First-principles data

| Compound | Space group | Case | Functional | Remark | Result |
|---|---|---|---|---|---|
| Sr3TiAl2O9 | P-3m1 | neutral Sr vacancy (site 1 of 2), 45-atom cell | DFT (PBEsol) | - | density of states within about 0.4 eV of the Fermi energy 0.685 states/eV per atom |
| tetragonal La₂Pt₃AuSi₄ | P4̄m2 | neutral point defect Laᵢ, 30-atom supercell | HSE06 hybrid DFT | - | density of states within about 0.4 eV of the Fermi energy 0.274 states/eV per atom |
| trigonal Au₄AgCu₂Sn₅ | P3m1 | neutral point defect V_Au (site 2 of 4), 36-atom supercell | HSE06 hybrid DFT | - | density of states within about 0.4 eV of the Fermi energy 0.330 states/eV per atom |
| Pt4NiCuAl9 | P1 | neutral Al vacancy (site 5 of 9), 45-atom cell | r2SCAN+SOC | - | density of states within about 0.4 eV of the Fermi energy 0.452 states/eV per atom |
| tetragonal MgTaPd₆ | P4/mmm | point defect In_Mg, 1 out of 4 | HISS | - | density of states within about 0.4 eV of the Fermi energy 0.152 states/eV per atom |
| tetragonal Fe₄Co₂SnSi | P4̄m2 | - | HSE06 hybrid DFT | - | density of states within about 0.4 eV of the Fermi energy 0.318 states/eV per atom; near-E_F spin polarization -23.68 %; maximum local spin moment 3.280 μB |
| rhombohedral MgHf₂Rh₄Zn | R3̄m | neutral point defect Rh_Zn, 32-atom supercell | DFT (PBEsol) | doubtful | density of states within about 0.4 eV of the Fermi energy 0.374 states/eV per atom |
| tetragonal SrPd₂Ge₂ | I4/mmm | - | r2SCAN meta-GGA | - | density of states within about 0.4 eV of the Fermi energy 0.517 states/eV per atom |
| tetragonal NiAgIn₄ | P4/mmm | - | HSE06 hybrid DFT | - | density of states within about 0.4 eV of the Fermi energy 0.334 states/eV per atom |
| orthorhombic PdHgRh₂O₆ | Cmmm | point defect Cl_O (2-fold site), 1 out of 18 | DFT (PBEsol) | - | density of states within about 0.4 eV of the Fermi energy 0.604 states/eV per atom |
| trigonal YAgAl | P31m | neutral point defect V_Y, 54-atom supercell | r2SCAN+D3(BJ)-ATM | - | density of states within about 0.4 eV of the Fermi energy 0.537 states/eV per atom |
| trigonal CoAl₆Si₂ | P31m | neutral point defect V_Al (12-fold site), 27-atom supercell | optB86b-vdW | - | density of states within about 0.4 eV of the Fermi energy 0.333 states/eV per atom |
| Ca3Mg2Al7 | C2/m | Hg substituting for Al (6-fold site), 1 in 21 | r2SCAN meta-GGA | - | density of states within about 0.4 eV of the Fermi energy 0.393 states/eV per atom |
| Ba2AuTe2F2 | P-4m2 | - | mBEEF | - | density of states within about 0.4 eV of the Fermi energy 0.420 states/eV per atom |
| orthorhombic CdSn₇O₈ | Pmm2 | neutral point defect V_Sn (site 3 of 4), 32-atom supercell | r2SCAN meta-GGA | - | density of states within about 0.4 eV of the Fermi energy 0.126 states/eV per atom |
| trigonal Nb₂WMoSe₈ | P3m1 | - | rVV10 | - | density of states within about 0.4 eV of the Fermi energy 0.419 states/eV per atom |
| tetragonal Co₃CuAl₂ | P4mm | neutral point defect V_Al (next to 4 Al, 6 Co and 4 Cu), 24-atom supercell | r2SCAN meta-GGA | - | density of states within about 0.4 eV of the Fermi energy 0.723 states/eV per atom; near-E_F spin polarization -49.23 %; maximum local spin moment 1.722 μB |
| tetragonal Ti₂Pt₂Cu₂InAl | P4̄m2 | neutral point defect V_Cu, 32-atom supercell | HSE06 hybrid DFT | - | density of states within about 0.4 eV of the Fermi energy 0.330 states/eV per atom |
| PdZn8 | I4/mmm | Mg substituting for Zn (next to 2 Pd and 10 Zn), 1 in 24 | r2SCAN+D3(BJ)-ATM | - | density of states within about 0.4 eV of the Fermi energy 0.249 states/eV per atom |
| Ag3Cu2Al5 | Cm | - | HSE06 hybrid DFT | - | density of states within about 0.4 eV of the Fermi energy 0.212 states/eV per atom |
| trigonal TaWSSe₃ | P3̄m1 | point defect Sb_Se (site 2 of 3), 1 out of 18 | MS-PBEl | - | density of states within about 0.4 eV of the Fermi energy 0.356 states/eV per atom |
| tetragonal AgGaAl₅ | P4/mmm | - | DFT (PBEsol) | - | density of states within about 0.4 eV of the Fermi energy 0.393 states/eV per atom |
| cubic TiRh₃ | Pm3̄m | point defect Ag_Rh, 1 out of 24 | r2SCAN-L | - | density of states within about 0.4 eV of the Fermi energy 0.871 states/eV per atom |
| tetragonal La₂MnPt₃As₄ | P4̄m2 | neutral point defect Pt_As (site 3 of 3), 30-atom supercell | HISS | not the ground state | density of states within about 0.4 eV of the Fermi energy 0.263 states/eV per atom; near-E_F spin polarization -2.45 %; total spin moment per cell 14.3 μB; maximum local spin moment 4.464 μB |
| hexagonal Ti₂RhGa₃ | P6₃/mmc | point defect Ge_Ga (11-fold site), 1 out of 18 | r2SCAN+SOC | - | density of states within about 0.4 eV of the Fermi energy 0.527 states/eV per atom |
| orthorhombic Ta₄NbV₃C₈ | Pmm2 | - | SOGGA | - | density of states within about 0.4 eV of the Fermi energy 0.435 states/eV per atom |
| trigonal LaSc₂NO₂ | P3̄m1 | - | DFT-LDA | - | density of states within about 0.4 eV of the Fermi energy 0.225 states/eV per atom |
| PdAl5 | I4/mcm | Zn substituting for Pd, 1 in 8 | mBEEF | - | density of states within about 0.4 eV of the Fermi energy 0.254 states/eV per atom |
| trigonal NiAu₂Sb₆ | P3̄1m | - | MS-B86bl | - | density of states within about 0.4 eV of the Fermi energy 0.432 states/eV per atom |
| hexagonal BaCu₂Al₃ | P6/mmm | - | HSE06 hybrid DFT | - | density of states within about 0.4 eV of the Fermi energy 0.290 states/eV per atom |
| tetragonal MgPt₅Ga | P4/mmm | point defect In_Ga, 1 out of 4 | v2-sregTM | - | density of states within about 0.4 eV of the Fermi energy 0.731 states/eV per atom |
| tetragonal TiAgCuAl₉ | P4mm | neutral point defect V_Al (next to 2 Ag, 8 Al and 2 Cu), 24-atom supercell | r2SCAN+SOC | - | density of states within about 0.4 eV of the Fermi energy 0.395 states/eV per atom |